{"formula": "(11-20) HgCd2S2Se surface", "sg": "P3m1", "case": "4.2 Å slab", "xc": "HSE06+D3(BJ)", "calculated VBM–CBM gap [eV]": 2.63}
{"formula": "(11-20) PbSnSSe surface", "sg": "R3m", "case": "6.4 Å slab", "xc": "optB88-vdW", "ionization potential [eV]": 4.65}
{"formula": "1T-IrTe2", "xc": "SevenNet-0 (machine-learned potential)", "ΔH_f [eV/atom]": -0.31}
{"formula": "In3AlGa2Zn3O12", "sg": "Cm", "xc": "HSE06@PBE", "calculated VBM–CBM gap [eV]": 3.29}